Calculated properties

C6H23N3NiO7S [P-1] by vdW-DF-cx → largest local spin magnetic moment μ_spin 1.552 Bohr magnetons
NbVO4 [Cmm2], moments aligned in the same direction by HSE06 → largest local spin magnetic moment μ_spin 1.798 Bohr magnetons
Na3CrH6 [C2/m] by B3LYP → largest local spin magnetic moment μ_spin 2.058 Bohr magnetons, median of the optical transition energies 8.723 eV
PtPdMnO6 [P-31c], ferromagnetically ordered by SCAN+rVV10 → largest local spin magnetic moment μ_spin 2.789 Bohr magnetons
MnCu4Si2S7 [C2] by PBEsol+SOC → largest local spin magnetic moment μ_spin 4.178 Bohr magnetons, max. abs. orbital moment on a single atom 0.003 Bohr magnetons
VNa2S2F [C2/m] by HSE06 → largest local spin magnetic moment μ_spin 1.821 Bohr magnetons
Co2Pt2NiAl5 [Amm2], +2.4% uniaxial strain along [010] by r2SCAN (remark: doubtful) → largest local spin magnetic moment μ_spin 0.988 Bohr magnetons
Fe2YO6 [P-31m] by HSEsol → largest local spin magnetic moment μ_spin 2.112 Bohr magnetons